Relaxed structures from a DFT study of I on As's site in Ga3AlAs4 (P-43m)

They can include metastable forms and reference structures, such as a clean host or a free molecule. Learned potentials proposed many of the starting structures, and made any amorphous part.

A periodic cell (Al6As23Ga18I, charge +2), relaxed in r2SCAN:
48
Lattice="-5.6712 -5.6712 5.6712 -5.6712 5.6712 5.6712 -5.6712 0 -11.3425" pbc="T T T"
As -7.13 1.379 -7.066
Ga -8.28 -2.609 -5.909
Al -5.641 0.031 -5.657
Ga -8.534 2.824 -5.655
I -9.917 -4.235 -4.251
As -9.925 1.404 -4.258
As -7.045 -1.388 -4.227
Ga -11.321 2.826 -2.868
Ga -8.502 0.023 -2.842
Ga -2.838 -0.022 -2.849
Ga -5.646 2.812 -2.825
Ga -11.582 -2.606 -2.614
As -12.721 1.381 -1.455
As -7.049 -4.22 -1.39
As -9.89 -1.387 -1.387
As -4.251 -1.414 -1.418
As -7.086 1.416 -1.423
As -9.954 4.215 -1.382
Ga -8.507 -2.847 0.028
Al -11.307 0.032 0.03
Al -5.683 -0.012 -0.018
Ga -8.486 2.814 0.018
As -9.908 -4.257 1.427
As -12.711 -1.458 1.378
As -7.089 -1.413 1.409
As -1.449 -1.442 1.437
As -9.892 1.412 1.439
As -4.284 1.418 1.391
As -7.083 4.253 1.413
Ga -5.681 -2.845 2.798
Ga -8.494 -0.02 2.847
Ga -2.873 0.025 2.789
Ga -11.296 2.825 2.828
Ga -5.686 2.82 2.818
Ga -13.94 -0.236 3.059
As -7.119 -4.225 4.223
As -4.296 -1.386 4.211
As -7.088 1.415 4.249
As -4.233 4.23 4.224
As -9.929 -1.414 4.251
Al -5.853 5.503 5.491
Ga -8.517 2.821 5.649
Ga -8.547 -2.848 5.664
Al -11.329 -0.012 5.684
Al -5.676 0.023 5.669
As -7.136 -1.384 7.049
As -9.935 1.429 7.073
Ga -8.545 0.029 8.482

A periodic cell (Al6As23Ga18I), relaxed in r2SCAN with forces of up to 0.11 eV/Å left:
48
Lattice="-5.6712 -5.6712 5.6712 -5.6712 5.6712 5.6712 -5.6712 0 -11.3425" pbc="T T T"
As -7.123 1.403 -7.067
Ga -7.645 -1.969 -6.468
Ga -8.515 2.837 -5.656
Al -5.759 -0.085 -5.645
I -9.872 -4.217 -4.288
As -9.879 1.369 -4.271
As -4.29 1.387 -4.269
As -12.764 4.229 -4.192
As -7.08 -1.443 -4.09
Ga -11.3 2.749 -2.854
Ga -8.48 0.01 -2.794
Ga -2.877 0.006 -2.834
Ga -5.647 2.8 -2.812
Ga -11.569 -2.601 -2.619
As -9.9 -1.39 -1.362
As -4.242 -1.405 -1.361
As -12.742 1.361 -1.423
As -7.091 1.437 -1.374
As -9.956 4.197 -1.368
As -7.056 -4.251 -1.348
Ga -8.53 -2.859 0.048
Al -11.335 0.024 0.032
Al -5.688 0.009 0.02
Ga -8.494 2.834 0.052
As -12.722 -1.453 1.419
As -7.106 -1.422 1.423
As -4.284 1.453 1.4
As -9.918 1.423 1.462
As -7.098 4.271 1.454
Ga -5.692 -2.831 2.833
Ga -2.912 0.015 2.826
Ga -5.699 2.829 2.841
Ga -8.499 0.003 2.856
Ga -11.3 2.831 2.907
Ga -13.984 -0.227 3.068
As -7.126 -4.249 4.245
As -4.316 -1.415 4.241
As -9.929 -1.41 4.257
As -7.099 1.429 4.279
As -4.26 4.235 4.254
Al -5.816 5.536 5.579
Ga -8.538 -2.84 5.663
Al -11.326 -0.016 5.718
Al -5.658 0.008 5.655
Ga -8.506 2.842 5.704
As -7.136 -1.379 7.051
As -9.935 1.426 7.112
Ga -8.526 0.01 8.522

A periodic cell (Al6As23Ga18I, charge +1, atomic moments summing to 0.3 μB), relaxed in r2SCAN with forces of up to 0.10 eV/Å left:
48
Lattice="-5.6712 -5.6712 5.6712 -5.6712 5.6712 5.6712 -5.6712 0 -11.3425" pbc="T T T"
As -7.111 -1.43 -9.893
As -7.119 1.38 -7.055
Ga -8.222 -2.539 -5.949
Al -11.34 0.032 -5.656
Al -5.645 0.024 -5.645
Ga -8.523 2.827 -5.65
I -9.903 -4.221 -4.234
As -7.034 -1.38 -4.202
As -9.915 1.401 -4.244
Ga -11.319 2.834 -2.855
Ga -8.492 0.026 -2.825
Ga -2.829 0 -2.839
Ga -11.62 -2.534 -2.556
As -7.045 -4.225 -1.381
As -15.573 -1.433 -1.429
As -9.87 -1.376 -1.365
As -4.243 -1.402 -1.406
As -12.716 1.384 -1.448
As -7.075 1.433 -1.409
As -9.959 4.218 -1.364
Ga -8.493 -2.85 0.041
Al -11.306 0.031 0.031
Al -5.673 0.006 -0.005
Ga -8.48 2.822 0.031
As -9.908 -4.246 1.436
As -12.709 -1.448 1.382
As -7.082 -1.404 1.419
As -9.893 1.422 1.449
As -4.277 1.429 1.408
As -7.077 4.267 1.422
Ga -5.68 -2.842 2.81
Ga -2.866 0.021 2.81
Ga -5.682 2.836 2.831
Ga -11.311 -2.841 2.855
Ga -8.484 0.003 2.858
Ga -11.29 2.827 2.852
Ga -13.942 -0.249 3.071
As -7.103 -4.228 4.244
As -4.305 -1.373 4.223
As -9.916 -1.403 4.26
As -7.08 1.433 4.265
Al -5.813 5.526 5.54
Ga -8.542 -2.853 5.667
Al -11.32 0.002 5.692
Ga -8.514 2.832 5.667
As -7.137 -1.375 7.046
As -9.929 1.436 7.089
Ga -8.536 0.019 8.495

A periodic cell (Al12As47Ga36I, charge +1, atomic moments summing to 0.4 μB), relaxed in r2SCAN:
96
Lattice="5.6712 11.3425 5.6712 5.6712 5.6712 -11.3425 -5.6712 11.3425 -5.6712" pbc="T T T"
Ga 3.083 16.739 -13.927
As 1.376 15.547 -12.727
Al 5.659 22.658 -11.352
Ga 2.848 14.144 -11.328
Al -0.003 17.01 -11.32
Ga 2.818 19.835 -11.31
As 4.197 9.961 -9.954
As 1.399 12.757 -9.951
As -1.429 15.596 -9.926
As 4.249 15.596 -9.934
As 1.405 18.42 -9.914
As 4.243 21.263 -9.922
Ga 2.802 11.368 -8.501
Ga 0.017 14.181 -8.535
Ga 5.655 14.169 -8.508
Ga 2.836 16.996 -8.504
Ga 8.485 16.993 -8.526
Ga 5.662 19.832 -8.507
Ga 2.821 22.673 -8.506
Ga 8.504 22.671 -8.507
Ga 5.662 25.483 -8.522
Ga 5.367 8.77 -8.217
As 1.414 9.926 -7.102
As 7.103 9.96 -7.054
As -1.374 12.723 -7.146
As 4.246 12.755 -7.091
As 1.407 15.593 -7.098
As 7.074 15.592 -7.097
As 4.25 18.42 -7.094
As 1.407 21.259 -7.098
As 7.077 21.264 -7.097
As 4.244 24.095 -7.095
As 4.195 7.053 -7.044
Ga -2.545 14.444 -5.979
Al 11.174 16.829 -5.837
Ga 2.804 8.509 -5.654
Al 0.021 11.338 -5.671
Al 5.644 11.346 -5.66
Ga 8.47 14.146 -5.684
Ga 2.83 14.177 -5.684
Al 0.011 17.018 -5.697
Al 5.655 16.997 -5.679
Ga 2.834 19.843 -5.686
Ga 8.471 19.83 -5.674
Al 5.661 22.674 -5.682
As 1.393 7.083 -4.271
As -1.386 9.875 -4.291
As 4.243 9.921 -4.264
I -4.27 12.744 -4.269
As 1.427 12.748 -4.265
As 4.242 15.59 -4.263
As 1.423 18.424 -4.278
As 7.059 18.427 -4.263
As 4.246 21.264 -4.267
As 7.064 12.752 -4.247
As -1.383 15.632 -4.239
As 9.884 15.563 -4.247
Ga 2.841 5.695 -2.865
Ga 0.03 14.164 -2.852
Ga -0.014 19.818 -2.87
Ga 2.818 22.678 -2.871
Ga 0.016 8.472 -2.821
Ga 5.656 8.506 -2.84
Ga 2.838 11.325 -2.834
Ga 5.654 14.171 -2.836
Ga 2.833 17.004 -2.848
Ga 8.469 17.008 -2.849
Ga 5.656 19.849 -2.835
As 1.386 4.29 -1.475
As 1.423 21.234 -1.456
As -1.421 7.08 -1.421
As 4.252 7.084 -1.424
As 1.409 9.925 -1.421
As 4.248 12.749 -1.421
As -1.393 12.79 -1.392
As 1.418 15.593 -1.426
As 7.075 15.591 -1.424
As -1.417 18.426 -1.416
As 4.246 18.423 -1.424
Al 0.003 5.679 0.004
Ga 2.834 8.499 -0.015
Al 0.01 11.325 0.01
Al 5.661 11.324 -0.015
Ga 2.833 14.161 -0.008
Ga 8.506 14.178 -0.011
Al 5.66 17.001 -0.008
Ga 2.818 19.812 -0.007
As 1.408 7.095 1.408
As 4.244 9.922 1.406
As 1.409 12.759 1.41
As 7.078 12.754 1.388
As 4.244 15.592 1.407
As 1.404 18.407 1.406
Ga 2.826 5.689 2.828
Ga 5.667 14.158 2.802
As 4.23 12.769 4.231

A periodic cell (Al12As47Ga36I, charge +2), relaxed in r2SCAN:
96
Lattice="5.6712 11.3425 5.6712 5.6712 5.6712 -11.3425 -5.6712 11.3425 -5.6712" pbc="T T T"
As 1.388 15.549 -12.726
Ga 2.855 14.15 -11.315
Al 0.012 17.024 -11.321
Ga 2.828 19.838 -11.303
As 4.207 9.964 -9.957
As 1.411 12.754 -9.932
As -1.419 15.597 -9.941
As 4.253 15.597 -9.922
As 1.417 18.425 -9.908
As 4.255 21.268 -9.924
Ga 2.806 11.369 -8.487
Ga 0.027 14.199 -8.538
Ga 5.667 14.186 -8.499
Ga 2.845 17.011 -8.496
Ga 5.666 19.843 -8.506
Ga 2.832 22.678 -8.506
Ga 5.671 25.479 -8.522
Ga 5.41 8.754 -8.26
As 4.203 7.058 -7.052
As 1.402 9.926 -7.09
As 7.114 9.96 -7.052
As -1.38 12.729 -7.14
As 4.252 12.764 -7.088
As 1.423 15.593 -7.089
As 7.086 15.597 -7.084
As 4.254 18.434 -7.086
As 1.418 21.268 -7.087
As 7.08 21.268 -7.093
As 4.25 24.095 -7.089
Ga -2.588 14.425 -5.933
Al 0.022 11.354 -5.66
Ga 2.843 14.185 -5.669
Ga 8.477 14.152 -5.677
Al 0.025 17.035 -5.689
Al 5.658 17.007 -5.679
Ga 8.467 19.836 -5.672
Ga 2.835 19.851 -5.676
Al 5.668 22.682 -5.679
Ga 2.805 8.527 -5.645
Al 5.655 11.363 -5.647
As 1.411 7.083 -4.261
As -1.382 9.878 -4.285
As 4.254 9.921 -4.25
I -4.26 12.765 -4.261
As 1.436 12.754 -4.255
As 4.257 15.597 -4.254
As 1.431 18.424 -4.263
As 7.062 18.43 -4.259
As 4.257 21.269 -4.264
As 7.079 12.753 -4.241
As -1.38 15.632 -4.23
As 9.894 15.567 -4.235
Ga 2.855 5.698 -2.866
Ga 8.464 17.015 -2.851
Ga -0.005 19.824 -2.867
Ga 2.821 22.685 -2.878
Ga 0.028 8.479 -2.817
Ga 5.673 8.513 -2.83
Ga 2.848 11.339 -2.827
Ga 0.04 14.167 -2.845
Ga 5.667 14.179 -2.836
Ga 2.837 17.006 -2.84
Ga 5.656 19.852 -2.836
Ga -2.596 11.094 -2.597
As 1.386 4.293 -1.465
As -1.419 7.077 -1.419
As 4.255 7.093 -1.42
As 1.422 9.925 -1.419
As -1.381 12.785 -1.382
As 4.256 12.762 -1.419
As 1.42 15.596 -1.417
As 7.078 15.599 -1.415
As -1.418 18.431 -1.419
As 4.254 18.424 -1.422
As 1.436 21.238 -1.449
Al 0.011 5.698 0.011
Ga 2.845 8.515 -0.005
Al 0.025 11.327 0.024
Al 5.665 11.337 -0.014
Ga 2.837 14.171 -0.006
Ga 8.506 14.18 -0.017
Al -0.012 16.997 -0.013
Al 5.664 17.011 -0.004
Ga 2.821 19.808 -0.001
As 1.416 7.11 1.415
As 4.26 9.927 1.413
As 1.416 12.766 1.416
As 7.085 12.758 1.392
As 4.249 15.597 1.408
As 1.41 18.404 1.41
Ga 2.825 5.706 2.824
Ga 2.814 11.327 2.812
Ga 5.671 14.165 2.795
Ga 2.835 17 2.835
As 4.224 12.779 4.223
Al 5.49 11.161 5.489

A periodic cell (Al12As47Ga36I), relaxed in r2SCAN:
96
Lattice="5.6712 11.3425 5.6712 5.6712 5.6712 -11.3425 -5.6712 11.3425 -5.6712" pbc="T T T"
Ga 2.836 22.694 -14.131
Ga 3.015 16.796 -13.994
As 1.383 15.552 -12.725
As 4.274 18.419 -12.715
As 4.248 24.113 -12.73
Ga 2.855 14.138 -11.343
Ga -2.832 14.171 -11.341
Al -0.008 16.993 -11.3
Al 5.68 16.976 -11.318
Ga 2.808 19.805 -11.305
Al 5.66 22.663 -11.346
As 4.223 9.946 -9.951
As 1.424 12.731 -9.971
As -1.426 15.572 -9.909
As 4.253 15.569 -9.925
As 1.399 18.406 -9.888
As 4.247 21.245 -9.929
As 7.087 24.068 -9.921
Ga 2.806 11.352 -8.51
Ga 0.014 14.115 -8.51
Ga 5.667 14.148 -8.51
Ga 2.842 16.972 -8.49
Ga 8.49 16.984 -8.512
Ga 5.667 19.82 -8.512
Ga 2.827 22.659 -8.503
Ga 5.668 25.476 -8.512
Ga 5.458 8.677 -8.311
As 1.414 9.915 -7.096
As -1.413 12.681 -7.108
As 4.249 12.738 -7.087
As 1.425 15.56 -7.093
As 7.069 15.58 -7.084
As 4.247 18.413 -7.095
As 7.088 21.244 -7.102
As 1.414 21.253 -7.081
As 4.246 24.08 -7.089
As 4.216 7.045 -7.044
As 7.081 9.937 -7.033
Ga -1.974 15.015 -6.482
Al 11.207 16.858 -5.803
Ga 2.808 8.517 -5.662
Al 0.012 11.345 -5.687
Ga 2.836 14.167 -5.674
Ga 8.482 14.167 -5.661
Al -0.122 16.884 -5.707
Al 5.653 16.997 -5.675
Ga 2.813 19.807 -5.67
Ga 8.484 19.822 -5.671
Al 5.669 22.653 -5.689
Al 5.64 11.345 -5.637
As 1.4 7.082 -4.296
As -1.387 9.88 -4.285
I -4.197 12.805 -4.342
As 4.247 15.585 -4.252
As 1.367 18.367 -4.319
As 7.065 18.419 -4.252
As 4.242 21.239 -4.287
As 4.236 9.917 -4.244
As 1.405 12.756 -4.247
As 7.076 12.75 -4.238
As 9.898 15.572 -4.223
As -1.446 15.566 -4.102
Ga 2.802 17.011 -2.864
Ga -0.002 19.795 -2.872
Ga 2.851 22.658 -2.858
Ga 2.792 5.668 -2.837
Ga 0.022 8.469 -2.84
Ga 5.647 8.508 -2.812
Ga 2.815 11.333 -2.831
Ga 0.019 14.179 -2.8
Ga 5.653 14.169 -2.828
Ga 8.469 17.006 -2.834
Ga 5.65 19.851 -2.839
As 1.421 21.223 -1.453
As 1.363 4.243 -1.428
As -1.407 7.074 -1.423
As 4.227 7.088 -1.424
As 1.405 9.91 -1.415
As 4.247 12.738 -1.413
As 1.433 15.588 -1.394
As 7.074 15.582 -1.411
As 4.232 18.417 -1.439
Al 0.021 5.669 -0.012
Ga 2.839 8.501 -0.002
Al 5.67 11.329 0.001
Ga 2.845 14.167 0.002
Al 5.646 17.008 -0.018
Ga 2.818 19.813 -0.004
As 1.425 7.072 1.426
As 4.253 9.915 1.42
As 1.421 12.743 1.412
As 7.089 12.741 1.412
As 4.257 15.579 1.407
Ga 5.681 14.176 2.818
Ga 2.852 16.988 2.838
As 4.235 12.758 4.231

A periodic cell (Al6As23Ga18I, charge +2), relaxed in HSE06:
48
Lattice="-5.6712 -5.6712 5.6712 -5.6712 5.6712 5.6712 -5.6712 0 -11.3425" pbc="T T T"
As -7.127 1.386 -7.064
Ga -8.277 -2.602 -5.914
Al -5.639 0.031 -5.658
Ga -8.536 2.827 -5.655
I -9.934 -4.252 -4.263
As -9.924 1.405 -4.259
As -7.048 -1.386 -4.232
Ga -2.842 -0.022 -2.851
Ga -11.316 2.828 -2.869
Ga -8.504 0.023 -2.842
Ga -5.643 2.809 -2.823
Ga -11.585 -2.598 -2.61
As -12.723 1.389 -1.455
As -7.048 -4.226 -1.388
As -9.894 -1.386 -1.384
As -4.253 -1.415 -1.419
As -7.085 1.413 -1.423
As -9.947 4.214 -1.38
Ga -8.505 -2.845 0.027
Al -11.313 0.033 0.031
Al -5.681 -0.012 -0.015
Ga -8.486 2.808 0.023
As -9.907 -4.255 1.423
As -12.713 -1.459 1.384
As -7.089 -1.413 1.411
As -1.448 -1.444 1.435
As -9.9 1.411 1.438
As -4.28 1.419 1.391
As -7.084 4.254 1.412
Ga -5.679 -2.843 2.8
Ga -8.495 -0.016 2.845
Ga -2.867 0.03 2.788
Ga -11.301 2.827 2.828
Ga -5.688 2.817 2.815
Ga -13.936 -0.241 3.065
As -7.119 -4.228 4.22
As -4.288 -1.383 4.21
As -4.239 4.229 4.222
As -9.926 -1.414 4.25
As -7.087 1.414 4.251
Al -5.859 5.497 5.485
Ga -8.52 2.82 5.649
Ga -8.544 -2.847 5.663
Al -11.324 -0.014 5.687
Al -5.674 0.021 5.668
As -7.135 -1.383 7.052
As -9.933 1.428 7.077
Ga -8.545 0.029 8.485

A periodic cell (Al6As23Ga18I, charge +1, net moment 1 μB), relaxed in HSE06:
48
Lattice="-5.6712 -5.6712 5.6712 -5.6712 5.6712 5.6712 -5.6712 0 -11.3425" pbc="T T T"
As -7.111 -1.433 -9.898
As -7.121 1.388 -7.052
As -9.906 4.235 -7.105
Ga -8.209 -2.525 -5.955
Al -11.337 0.027 -5.657
Al -5.645 0.022 -5.651
Ga -8.525 2.833 -5.648
I -9.918 -4.243 -4.246
As -7.033 -1.375 -4.203
As -9.916 1.402 -4.244
Ga -11.317 2.837 -2.854
Ga -8.494 0.026 -2.825
Ga -2.835 -0.002 -2.839
Ga -11.627 -2.525 -2.545
As -7.043 -4.228 -1.376
As -9.874 -1.372 -1.365
As -4.247 -1.404 -1.405
As -12.714 1.389 -1.448
As -7.077 1.433 -1.408
As -9.948 4.216 -1.365
Ga -8.492 -2.843 0.039
Al -11.314 0.027 0.034
Al -5.673 0.007 -0.003
Ga -8.481 2.819 0.037
As -9.905 -4.248 1.427
As -12.71 -1.453 1.393
As -7.081 -1.404 1.421
As -9.902 1.42 1.449
As -4.27 1.431 1.404
As -7.077 4.267 1.423
Ga -5.678 -2.838 2.815
Ga -2.859 0.025 2.806
Ga -5.683 2.83 2.827
Ga -11.306 -2.849 2.855
Ga -8.488 0.004 2.855
Ga -11.296 2.829 2.852
Ga -13.934 -0.251 3.079
As -7.105 -4.231 4.241
As -4.294 -1.37 4.22
As -9.917 -1.404 4.259
As -7.08 1.428 4.264
Al -5.823 5.516 5.528
Ga -8.536 -2.846 5.666
Al -11.315 0.002 5.699
Ga -8.515 2.83 5.664
As -7.134 -1.372 7.053
As -9.927 1.439 7.095
Ga -8.535 0.022 8.5

A periodic cell (Al6As23Ga18I), relaxed in HSE06:
48
Lattice="-5.6712 -5.6712 5.6712 -5.6712 5.6712 5.6712 -5.6712 0 -11.3425" pbc="T T T"
As -7.121 1.396 -7.074
As -9.927 4.245 -7.081
Ga -7.662 -1.986 -6.454
Ga -8.51 2.835 -5.661
Al -5.777 -0.097 -5.64
I -9.861 -4.19 -4.297
As -9.879 1.378 -4.274
As -4.295 1.38 -4.275
As -12.764 4.226 -4.182
As -7.097 -1.456 -4.083
Ga -8.479 0.021 -2.797
Ga -2.872 0.016 -2.83
Ga -11.304 2.744 -2.843
Ga -5.65 2.803 -2.822
Ga -11.569 -2.595 -2.618
As -7.067 -4.245 -1.357
As -9.882 -1.398 -1.372
As -4.236 -1.405 -1.362
As -12.746 1.35 -1.413
As -7.085 1.441 -1.371
As -9.963 4.2 -1.361
Al -11.322 0.015 0.022
Al -5.683 0.009 0.017
Ga -8.528 -2.86 0.058
Ga -8.495 2.833 0.054
As -12.724 -1.441 1.41
As -7.101 -1.416 1.424
As -4.283 1.454 1.399
As -9.922 1.419 1.459
As -7.097 4.272 1.457
Ga -5.685 -2.833 2.825
Ga -2.918 0.009 2.83
Ga -5.693 2.831 2.847
Ga -8.503 0.002 2.856
Ga -11.299 2.833 2.906
Ga -13.993 -0.224 3.064
As -4.325 -1.42 4.248
As -7.11 -4.245 4.25
As -9.94 -1.405 4.256
As -7.102 1.429 4.278
Al -5.811 5.541 5.594
Ga -8.542 -2.838 5.656
Al -11.335 -0.009 5.715
Al -5.654 0.017 5.653
Ga -8.505 2.84 5.709
As -7.124 -1.385 7.035
As -9.929 1.415 7.111
Ga -8.514 0 8.516

A periodic cell (Al6As23Ga18I, charge +2), relaxed in DD-RSH-CAM:
48
Lattice="-5.6712 -5.6712 5.6712 -5.6712 5.6712 5.6712 -5.6712 0 -11.3425" pbc="T T T"
As -7.126 1.375 -7.063
Ga -8.28 -2.609 -5.91
Al -5.642 0.032 -5.656
Ga -8.534 2.823 -5.656
I -9.921 -4.239 -4.255
As -9.929 1.4 -4.261
As -7.041 -1.384 -4.232
As -4.24 1.41 -4.247
Ga -11.321 2.826 -2.868
Ga -8.502 0.022 -2.843
Ga -2.838 -0.023 -2.849
Ga -5.646 2.812 -2.825
Ga -11.582 -2.606 -2.615
As -12.717 1.376 -1.451
As -7.044 -4.224 -1.386
As -9.895 -1.383 -1.382
As -4.256 -1.409 -1.412
As -7.081 1.412 -1.42
As -9.959 4.22 -1.377
Ga -8.507 -2.848 0.028
Al -11.308 0.033 0.03
Al -5.684 -0.011 -0.017
Ga -8.486 2.813 0.017
As -12.707 -1.454 1.373
As -7.085 -1.409 1.404
As -1.445 -1.438 1.432
As -9.896 1.407 1.435
As -4.287 1.414 1.387
As -7.079 4.257 1.408
Ga -5.681 -2.845 2.798
Ga -8.494 -0.021 2.847
Ga -2.873 0.024 2.789
Ga -11.296 2.825 2.828
Ga -5.686 2.821 2.818
Ga -13.94 -0.238 3.058
As -7.115 -4.229 4.226
As -4.301 -1.381 4.216
As -4.238 4.235 4.229
As -9.934 -1.409 4.257
As -7.084 1.411 4.252
Al -5.853 5.504 5.492
Ga -8.517 2.82 5.649
Ga -8.547 -2.848 5.663
Al -11.329 -0.011 5.684
Al -5.677 0.024 5.67
As -7.132 -1.38 7.044
As -9.939 1.425 7.069
Ga -8.545 0.028 8.482

A periodic cell (Al6As23Ga18I, charge +1, net moment 1 μB), relaxed in DD-RSH-CAM:
48
Lattice="-5.6712 -5.6712 5.6712 -5.6712 5.6712 5.6712 -5.6712 0 -11.3425" pbc="T T T"
As -7.108 -1.43 -9.898
As -7.114 1.38 -7.054
Ga -8.216 -2.533 -5.948
Al -11.336 0.028 -5.656
Ga -8.522 2.83 -5.652
Al -5.646 0.021 -5.647
I -9.917 -4.238 -4.245
As -7.032 -1.375 -4.202
As -9.918 1.403 -4.247
Ga -11.321 2.835 -2.851
Ga -8.495 0.026 -2.826
Ga -2.833 -0.002 -2.838
Ga -11.619 -2.532 -2.55
As -7.044 -4.227 -1.376
As -15.577 -1.432 -1.429
As -9.873 -1.373 -1.363
As -4.248 -1.4 -1.402
As -12.715 1.381 -1.442
As -7.076 1.431 -1.408
As -9.954 4.222 -1.366
Ga -8.491 -2.844 0.041
Al -11.31 0.026 0.033
Al -5.674 0.009 -0.004
Ga -8.482 2.822 0.034
As -9.908 -4.251 1.427
As -12.711 -1.448 1.386
As -7.078 -1.399 1.418
As -9.903 1.418 1.445
As -4.274 1.428 1.403
As -7.074 4.271 1.42
Ga -5.679 -2.839 2.813
Ga -2.862 0.022 2.809
Ga -5.683 2.832 2.828
Ga -11.308 -2.846 2.854
Ga -8.488 0.004 2.855
Ga -11.293 2.829 2.852
Ga -13.941 -0.245 3.072
As -7.1 -4.232 4.246
As -4.3 -1.373 4.227
As -9.921 -1.4 4.261
As -7.077 1.425 4.267
Al -5.818 5.52 5.533
Ga -8.539 -2.847 5.666
Al -11.317 0.005 5.697
Ga -8.513 2.831 5.663
As -7.128 -1.375 7.047
As -9.928 1.437 7.091
Ga -8.533 0.019 8.497

A periodic cell (Al6As23Ga18I), relaxed in DD-RSH-CAM with forces of up to 0.11 eV/Å left:
48
Lattice="-5.6712 -5.6712 5.6712 -5.6712 5.6712 5.6712 -5.6712 0 -11.3425" pbc="T T T"
As -7.089 -1.442 -9.852
As -7.116 1.386 -7.074
As -9.93 4.249 -7.076
Ga -7.67 -1.997 -6.448
Ga -8.506 2.836 -5.665
Al -5.775 -0.095 -5.633
I -9.844 -4.168 -4.315
As -9.882 1.38 -4.279
As -4.297 1.38 -4.276
As -7.101 -1.46 -4.088
Ga -8.484 0.022 -2.801
Ga -2.871 0.018 -2.83
Ga -11.309 2.739 -2.839
Ga -5.652 2.805 -2.822
Ga -11.563 -2.601 -2.622
As -7.067 -4.245 -1.358
As -9.879 -1.398 -1.371
As -4.24 -1.402 -1.362
As -12.75 1.341 -1.401
As -7.085 1.438 -1.372
As -9.974 4.204 -1.361
Al -11.319 0.01 0.023
Al -5.683 0.011 0.016
Ga -8.525 -2.86 0.059
Ga -8.496 2.837 0.05
As -12.726 -1.436 1.408
As -7.096 -1.412 1.424
As -4.284 1.451 1.398
As -9.922 1.416 1.452
As -7.094 4.276 1.454
Ga -5.684 -2.837 2.826
Ga -2.923 0.002 2.835
Ga -5.692 2.832 2.847
Ga -8.502 0.003 2.857
Ga -11.297 2.829 2.903
Ga -14.005 -0.216 3.057
As -7.104 -4.248 4.257
As -9.944 -1.401 4.258
As -4.331 -1.428 4.263
As -7.099 1.428 4.282
Al -5.803 5.547 5.603
Ga -8.543 -2.838 5.655
Al -11.337 -0.006 5.714
Al -5.656 0.018 5.656
Ga -8.504 2.842 5.708
As -7.119 -1.386 7.031
As -9.93 1.412 7.107
Ga -8.515 -0.004 8.515
